compound, symmetry, method, E_surf [J/m²]
(100)-oriented AgMo2(PO4)3 surface, "C2/c, monoclinic", r²SCAN+rVV10, 0.93